DFT results

HSE06+D3 predicts that a sheet of ZrS2I2 (P-1) (3 layers) has a calculated smallest direct gap of 2.212 eV.

SevenNet-0 (machine-learned potential) predicts that neutral V_Sc (site 1 of 3) in Y₃Sc₅N₈ (C2/m, no. 12) (pure-element reservoirs, 32-atom supercell) has a formation energy of 7.8 eV.

r2SCAN gives Lu₄Al₃GaC₄ (Cm, no. 8) a transverse speed of sound in a polycrystal of 3.372 km/s and an elastic Debye temperature of 446.2 K.

PBEsol gives neutral V_Cd (next to 4 S and 2 Se) in Cd₃ZnS₂Se₂ (Amm2, no. 38) (pure-element reservoirs, 32-atom supercell) a formation energy of 2.6 eV.

PBEsol gives S substituting for O in Fr2WOCl5 (I4mm) (1 in 4) a density of states within about 0.4 eV of the Fermi level of 0.363 states/eV per atom.

LDA predicts that Te substituting for Bi (site 2 of 2) in SrPdBi2O6 (R3) (1 in 8) (remark: doubtful: it includes the strain energy of another functional's geometry) has a substitution energy of 2.1 eV.

HSE12 gives In₂SnO₅ (001) (Cmcm, no. 63) (5.2 Å thick film) an electron affinity of 4.0 eV.

GAM predicts that Zr₃ZnP (Cmcm, no. 63) (remark: doubtful: it relaxed to a cell whose proportions differ from the given one's by over 8%) has a density of states within about 0.4 eV of the Fermi level of 0.751 states/eV per atom.

optB88-vdW gives FeCo₄ (R-3m, no. 166) (remark: doubtful: it includes the strain energy of another functional's geometry) a formation energy of 0.1 eV per atom.

r²SCAN+SOC predicts that the (10-10) surface of Pt3Cu2 (P-3m1) (7.0 Å film) has a calculated band gap of 0.0 eV.

PBEsol gives Cu2CdSiS2Te2 (Fmm2) a bulk modulus of 66 GPa.

HSE06 predicts that MgMnCu₂S₄ (100) (I-42m, no. 121) (8.0 Å thick film) has a largest spin moment on one atom of 4.313 μB.